Calculated properties

ordered Cd$_{0.5}$Zn$_{0.5}$Se$_{0.5}$S$_{0.5}$ (P3m1) was studied in r²SCAN + SOC, where its valence spin splitting equals 0.00 meV and its conduction spin splitting equals 0.00 meV.

Within r²SCAN, ordered NiRhGe$_{0.5}$Si$_{0.5}$ (P4mm) is found to have a nearest neighbours (Ni–Si) of 2.32 Å, a nearest neighbours (Rh–Si) of 2.34 Å, a nearest neighbours (Ni–Ge) of 2.38 Å and a nearest neighbours (Rh–Ge) of 2.43 Å.